{"formula": "trigonal MgLuAu₂Zn₂", "sg": "No. 164", "xc": "GGA-PBEsol", "density of electronic states g(E) within roughly 0.4 eV on either side of the Fermi level [states/eV per atom]": 0.416}
{"formula": "Ca4LaLuGe2N2", "sg": "P4/mmm", "case": "1 + 1 superlattice", "xc": "GGA-PBEsol", "density of electronic states g(E) within roughly 0.4 eV on either side of the Fermi level [states/eV per atom]": 0.083, "GH [GPa]": 58.81, "E_VRH [GPa]": 139.0, "C11 [GPa]": 154.0, "C12 [GPa]": 23.81, "C13 [GPa]": 31.95}
{"formula": "orthorhombic BaSrAg₄Al₂", "sg": "No. 38", "case": "periodic 1/1 multilayer", "xc": "GGA-PBEsol", "ΔHf [eV per atom]": -0.21}
{"formula": "orthorhombic Cd₄MgHgSe₄Te₂", "sg": "No. 25", "case": "periodic 1/1 multilayer", "xc": "PET-MAD-S 1.6 (machine-learned potential)", "volume per atom [Å³ per atom]": 30.6}